Simulation summary

Formula & Case & Functional & Remark & Binding energy per pair of adjacent layers [meV Å⁻²] & Potential step ΔV (upper minus lower vacuum) [mV] & Perpendicular 2D polarization P$_⊥$ (positive from bottom to top) [pC/m] \\
\hline
AbA BcB AbA BaB stacked WS$_2$ homostructure of 4 layers & stacking sequence read from the bottom up, capital letters denote anions & r²SCAN+rVV10 & not checked against measurements & 22.34 & 0.9 & 0.008 \\